First-principles data

According to r2SCAN, the SrCdZn2O4(102) surface (space group I-42m) has a surface energy of 0.73 J/m².
At the r2SCAN level, Y4NiS3 (space group P2/c) shows a density of 4.91 g/cm³, a decomposition energy ΔEd (compound minus competing phases) of 29 meV atom⁻¹, a cohesive energy (E_coh) of 5.54 eV/atom and a total density of states (TDOS) at EF of 0.40 per eV per atom.
According to r2SCAN, AlV2O4 (space group Fd-3m) has a shear modulus G of 92 GPa and a modulus of elasticity of 241 GPa.
At the Boltzmann equation in r2SCAN level, LaInO (space group P4/nmm) (temperature: 300) (remark: without scattering by electrons; metallic, and in good metals electrons carry most of the heat; the lattice part leaves out scattering by electrons, so may be too high) shows a mean κ_lat at T = 300 K obtained by solving the phonon Boltzmann equation with r2SCAN force constants of 2.18 W m-1 K-1, a smallest principal value of the lattice thermal conductivity tensor at 300 K from the Boltzmann transport equation with r²SCAN of 0.88 W m-1 K-1 and a ratio of maximum to minimum directional lattice thermal conductivity at 300 K from the Boltzmann transport equation with the r2SCAN functional of 3.20.